Simulation summary

crystal & space group & system & functional & calculated direct gap Eg,dir [eV] & lab value \\
\hline
tetragonal GeO₄Zn₂ & No. 121 & fixed Zn₂SiO₄ cell & r²SCAN0 & 5.188 & unstrained GeO4Zn2 (R-3): band gap = 4.68 eV \\
monoclinic Hf₂SSe₅Zr & No. 8 & (001)-plane biaxial strain: +2% & mTASK & 2.274 & - \\